Calculated properties

Within LAK on r2SCAN geometries, an O atom (bonded to 1 Ga and 3 Zn; 2.54 Å from the defect) at an O vacancy (charge +2; the missing O was bonded to 2 In and 1 Zn; nearest metals Zn at 2.0 Å, In at 2.1 Å, In at 2.3 Å, Zn at 2.7 Å and Zn at 3.1 Å) in amorphous InGaZnO₄ (a-InGaZnO₄) (remark: such values missed their lab check; a learned potential made the glass) is found to have a quadrupole coupling C_Q of ¹⁷O of -1.87 MHz. The etch step (*O)2SiF2 + H2(g) → (*O)SiHF2 + *OH (H2 breaking the Si-O back bond; once the site has reacted with 1 HF) on α-cristobalite SiO₂(101) at a single-silanol coverage of 4.9 groups/nm² (1.63 nm² cell) was studied in r2SCAN+rVV10 (remark: charges from the smooth valence density), where its total Bader charge of the atoms that came from the gas (at the transition state) equals -0.05 e and its total Bader charge of the atoms that came from the gas (with the products adsorbed) equals 0.07 e.